Crystal; Space group; System; Functional; Remark; Result
ligand substitution [Mn(H₂O)₆]²⁺ + H₃SiO₄⁻ ⇄ [Mn(H₃SiO₄)(H₂O)₅]⁺ + H₂O in aqueous medium; -; ligand, in any protonation state: silicate; ωB97M-V/C-PCM//B3LYP-D4 with no outer waters; the same calculation in ωB97M-V/SMD missed its lab check; log10 of the stability constant at 25 °C 15.6
elementary step hfac* + NH₃* → H(hfac)* + NH₂* over Rh(111); -; Hhfac: hexafluoroacetylacetone (enol), hfac: hexafluoroacetylacetonate; harmonic transition-state theory on rev-vdW-DF2; "this method missed its lab check on barriers; a lower minimum lies just before the saddle"; "log10 of the forward reaction rate per site in s⁻¹ at unit coverages and 200 °C 4.0; log10 of the forward reaction rate per site in s⁻¹ at unit coverages and 300 °C 5.5; log10 of the forward reaction rate per site in s⁻¹ at unit coverages and 400 °C 6.5"
gas-phase abstraction Cu(iPr-amd) + CH3 → Cu(CH3CH(CH3)NC(CH3)NC(CH3)CH3) + CH4; -; iPr-amd: N,N'-diisopropylacetamidinate; transition-state theory with Eckart tunneling on PBE0-D3(BJ)//ωB97X-D3(BJ); "not checked against measurements; overstated, as the saddle lies below the reactants"; "log10 k at 100 °C (high-pressure limit, k in cm³ molecule⁻¹ s⁻¹) -9.2; log10 k at 200 °C (high-pressure limit, k in cm³ molecule⁻¹ s⁻¹) -9.2; log10 k at 300 °C (high-pressure limit, k in cm³ molecule⁻¹ s⁻¹) -9.3; log10 k at 400 °C (high-pressure limit, k in cm³ molecule⁻¹ s⁻¹) -9.6"
interstitial H in non-crystalline Ga-Zn oxide of metal ratio Ga:Zn = 2:1; -; independent structural model 7 with 168 atoms; HISS; "a learned potential made the glass; not checked against measurements"; "+1/-1 charge-state transition level measured downward from the CBM (each charge at its preferred site, non-hydride configurations excluded at -1) 0.09 eV; E_c − E(+1/-1), lowest-energy site for each charge state 0.09 eV"
pristine W(110); -; "surface W atom (bonded to 10 W, and to 2 C of the adsorbate; 0.2 Å above the adsorbate-free surface's top heavy atom) beside reacted tricarbonyl(2,3-dimethylbutadiene)ruthenium (split into C8H10O2Ru (on W) and CO (on W)), at a coverage of 0.88/nm²"; RPBE ΔSCF on r2SCAN+rVV10 geometries; "its lab check passed, but had no case like this; other products may be lower"; "W 4f7/2 core-level binding energy (CLBE, Fermi-level reference, aligned to one measured peak) 31.23 eV; ΔBE(W 4f7/2) vs. the substrate peak -0.16 eV"
isolated copper adatom at an A step on Cu(111); -; -; r2SCAN+rVV10; this method missed its lab check on metal adatoms; E_ads at the step foot (vs. free atom, negative = bound) -3.845 eV
ZnInGaO₄ (IGZO); R3m; Li incorporated on the In sublattice, ordered structure, -2 charge state; r2SCAN; rough, as an atom is too loosely held to be harmonic; "k_stretch(Li–O) for the 3 nearest O atoms -0.6 eV/Å²; radial spring constant between lithium and the 4th to 6th closest oxygen atoms -0.7 eV/Å²"
polar orthorhombic (Pca21) HfO2 with V on 3.12% of the cation sites and N on 1.56% of the anion sites; -; stress-free, one quasi-random Hf31VO63N cell, single domain, axis 1 the long one and 3 along the polarization as counted from fluorite; r2SCAN; not checked against measurements; "stiffness tensor element c11 344 GPa; stiffness tensor element c22 402 GPa; stiffness tensor element c33 401 GPa; stiffness tensor element c23 127 GPa; stiffness tensor element c13 96 GPa; stiffness tensor element c12 127 GPa"
Mo at the coincidence interface of Ru(0001) with Al-terminated α-Al2O3(0001); -; 1 solute per 0.76 nm², 3:1 surface unit cell match, twist angle 30°, Al₂O₃ strain -1.6% and -1.6%; PBEsol; "the same calculation in r2SCAN missed its lab check; an idealized interface, with no sites tried inside the Al2O3; the cell's two interfaces act on each other across the thin layer"; Rice-Wang change in work of separation per solute atom, solute on the Ru fracture surface (negative if embrittling) 0.04 eV
the reaction Al(acac)(CH3)2* → Al(CH3)2* + acac* on Al-terminated RuAl(100); -; acac: acetylacetonate; harmonic transition-state theory on optB88-vdW//rev-vdW-DF2; "the same calculation in rev-vdW-DF2 missed its lab check on barriers; DFT didn't follow the whole path"; "log10 k_fwd (s⁻¹) at 200 °C -7.9; log10 k_fwd (s⁻¹) at 300 °C -3.9; log10 k_fwd (s⁻¹) at 400 °C -1.1; log10 of the reverse rate coefficient in s⁻¹ per surface site at 300 °C, for unit coverages of the reacting species 10.0; base-10 logarithm of the reactive sticking coefficient at 300 °C -0.2"
splitting of chemisorbed CH₃I into adsorbed CH₃ and an iodine adatom on Si-terminated TaSi₂(101̄2); -; -; rev-vdW-DF2; -; "C-I bond length in the transition state (breaking bond) 2.74 angstrom; ν‡ (magnitude of the imaginary frequency, fixed slab) 279 cm-1; net adsorbate charge at the transition state from Bader analysis -0.32 e; ZPVE correction to the forward barrier height -0.07 eV"
free pair of neutral argon and technetium atoms; -; argon projectile, technetium target at rest, energies in the laboratory system, classical scattering by the repulsive branch of the lowest state identified; scalar-relativistic r2SCAN; not checked against measurements; "nuclear stopping cross-section S_n(E) at E = 141 eV 230 eV Å²; nuclear stopping cross-section S_n(E) at E = 422 eV 420 eV Å²; nuclear stopping cross-section S_n(E) at E = 1408 eV 733 eV Å²; nuclear stopping cross-section S_n(E) at E = 4224 eV 1070 eV Å²"
cyclic adsorbate cyclo[C(CHCH₂)CHCHCHCHCH] on a Mo(111) slab; -; -; r2SCAN+rVV10//rev-vdW-DF2; the same calculation in rev-vdW-DF2 missed its lab check on binding energies; "harmonic free energy of adsorption at 10 Pa and 200 °C -2.28 eV; harmonic free energy of adsorption at 10 Pa and 300 °C -1.98 eV; harmonic free energy of adsorption at 10 Pa and 400 °C -1.67 eV"
CoSi2; Fm-3m; -; RPBE; not checked against measurements; "Schottky formation energy per f.u. (isolated vacancies) 4.83 eV; energy to form two complementary antisites, unbound and far apart 2.77 eV; Co Frenkel pair formation energy for well-separated defects 1.37 eV; Si Frenkel pair formation energy for well-separated defects 4.35 eV"
gas-phase ion-pair formation e⁻ + n-C3F7OCF=CF2 → CF3CFCF2OCFCF2⁺ (rearranged) + F⁻ + e⁻; -; parent molecule: perfluoro(propyl vinyl ether); ωB97M-V//ωB97X-D3(BJ); "not checked against measurements; a ground state's spin is unsure"; thermodynamic threshold energy at 0 K 10.66 eV
reaction Al(iPr-amd)* → Al* + iPr-amd* on Co(0001); -; iPr-amd: N,N'-diisopropylacetamidinate; harmonic transition-state theory on RPBE//rev-vdW-DF2; DFT didn't follow the whole path; "log10 k_fwd (s⁻¹) at 200 °C -16.9; log10 k_fwd (s⁻¹) at 300 °C -12.1; log10 k_fwd (s⁻¹) at 400 °C -8.7; log10 of the reverse rate coefficient in s⁻¹ per surface site at 300 °C, for unit coverages of the reacting species 8.9"
an isolated pair of neutral Ti and In atoms; -; lowest electronic state found, relative to the separate atoms; scalar-relativistic r2SCAN; "not checked against measurements; r2SCAN's free Ti atom has a configuration that isn't the lowest in CCSD(T)"; "two-body interaction energy at 1 Å separation 149.0 eV; two-body interaction energy at 1.1 Å separation 100.1 eV; two-body interaction energy at 1.2 Å separation 67.36 eV; two-body interaction energy at 1.3 Å separation 45.35 eV; two-body interaction energy at 1.4 Å separation 30.61 eV; two-body interaction energy at 1.5 Å separation 20.74 eV"
free pair of neutral oxygen and bismuth atoms; -; head-on impact, CM-frame energies, lowest electronic state obtained; scalar-relativistic PBE0; not checked against measurements; "distance of closest approach at 300 eV 0.730 angstrom; distance of closest approach at 1000 eV 0.510 angstrom; distance of closest approach at 3000 eV 0.3429 angstrom"
single Mo atom on defective monolayer h-BN (divacancy, free-standing); -; -; rev-vdW-DF2 on r2SCAN+rVV10 geometries; "not checked against measurements; assumes that the spin changes freely; leaving the opening costs more"; barrier to cross the sheet from its landing position 1.43 eV
C49 hafnium disilicide; -; (101) single crystal, transport along [101̄], fully diffuse surface scattering (p = 0); r2SCAN + a Boltzmann size-effect model; "not checked against measurements; its bulk resistivity comes from a calculation that missed its lab check"; "ρ_film (5 nm, 295 K) 29.8 μΩ cm; ρ_film (10 nm, 295 K) 21.6 μΩ cm; ρ_film (20 nm, 295 K) 17.1 μΩ cm"
InN (indium mononitride); -; P incorporated on the In sublattice; r2SCAN; -; "r_min(P–N), charge state q = +2 1.71 angstrom; off-center distance of the P dopant, charge state +2 0.01 angstrom"
YAG (yttrium aluminium garnet); Ia3̄d; Ta incorporated on the Y sublattice, growth conditions chosen to minimise the dopant's formation energy, chemical potentials of 0 eV (Ta) and -3.3 eV (Y) referenced to the elements; r2SCAN with HSE06 band edges; "the defect may not keep this charge in a larger cell; not checked against measurements"; formation energy at the VBM for charge state -2 15.42 eV
(110)-oriented CuCl surface; -; reaction Cu(CNCH3)* + Cl* → Cu vacancy + CuCl(CNCH3)(g) at a top Cu atom (originally bonded to 3 Cl), 1.60 nm² supercell; HSE06-D3(BJ)//r2SCAN+rVV10; "not checked against measurements; the whole slab distorted, so it may not be the real surface"; desorption energy (E_des) of the etch product 2.30 eV
one N atom replacing one O atom in amorphous In-Ga-Zn oxide (In:Ga:Zn atomic ratio 1:4:1); -; Fermi level at the CB minimum, reservoirs ½N₂ and ½O₂; HISS; "a learned potential made the glass; not checked against measurements, and a related check on crystals missed"; "standard deviation of the formation energy over sites, charge state +1 0.50 eV; standard deviation of the formation energy over sites, charge state -1 0.34 eV"
cyclic adsorbate cyclo[C(CH₂CH₃)CH₂CH₂CH₂CH] on a Ru(101̄1) slab; -; -; rev-vdW-DF2; -; "change in zero-point energy upon adsorption -0.09 eV; net atoms-in-molecules (AIM) charge of the adsorbate -0.26 e; work function change upon adsorption at one adsorbate per 0.93 nm² -1.12 eV; highest unscaled harmonic adsorbate frequency ω_max 3016 cm-1"
pre-reaction complex of the gas-phase insertion AlH(CH₃)₂ + SiH₂ → AlH(SiH₂CH₃)(CH₃); -; total electron spin 0; ωB97X-D3(BJ); -; "S − S(separated reactants) at 298 K and 1 bar -159.1 J/(mol K); length of the additional Al-H bond between the two reactants 1.80 angstrom; MBO of the extra Al–H bond between the two reactants 0.37; length of the additional H-Si bond between the two reactants 1.62 angstrom; MBO of the extra H–Si bond between the two reactants 0.58; sum of Hirshfeld charges on the atoms of the first reactant 0.09 e"
α-aluminum(III) oxide; -; H in an interstitial position, charge -1, atom: O with 4 Al at 1.84 to 2.16 Å, 3.5 Å from the defect; r2SCAN; -; "QTAIM atomic charge of O in the ground state -1.67 e; defect-induced change in the Bader charge on oxygen 0.00 e"
the gas-phase dissociative ionization e⁻ + SO2(OH) → SO(OH)⁺ + O + 2 e⁻; -; -; CCSD(T)//ωB97X-D3(BJ); not checked against measurements; thermodynamic threshold energy at 0 K 12.49 eV
R-type WS₂ homobilayer with AbA BcB stacking; -; compressive normal stress of 2 GPa across the layers, letters run bottom to top, capital letters denote anions; optB86b-vdW; not checked against measurements; "valence band edge referenced to the upper vacuum level -5.422 eV; CBM energy referenced to the top-surface vacuum level -4.123 eV"
gas-phase DI channel e⁻ + IrI₃ → 2e⁻ + IrI₂⁺ + I; -; -; PBE0-D3(BJ)//ωB97X-D3(BJ); "not checked against measurements; includes a large, rough spin-orbit shift; a ground state's spin is unsure"; thermodynamic threshold energy at 0 K 10.43 eV
O-deficient site (V_O) with added H close to the a-Al₂O₃/a-InGaZn₄O₇ interface; -; at a depth of 0.7 Å in amorphous Al₂O₃ from interface 1; r2SCAN; "one site in one model; one charge is only metastable; the passivant doesn't stay bonded at the defect; includes a wider rearrangement of the stack; its depth differs with its charge; the same calculation in HSE06 missed its lab check"; "thermodynamic charge-state transition energy (+3/+2) measured from the valence band top of amorphous InGaZn₄O₇ 3.75 eV; thermodynamic charge-state transition energy (+3/+1) measured from the valence band top of amorphous InGaZn₄O₇ 1.98 eV"
free pair of neutral bromine and cadmium atoms; -; energies in the center-of-mass system, classical scattering by the repulsive branch of the lowest state identified; scalar-relativistic r2SCAN; not checked against measurements; "elastic momentum-transfer cross section Q_m at 100 eV 4.72 Å²; elastic momentum-transfer cross section Q_m at 300 eV 3.03 Å²; elastic momentum-transfer cross section Q_m at 1000 eV 1.71 Å²; elastic momentum-transfer cross section Q_m at 3000 eV 0.888 Å²"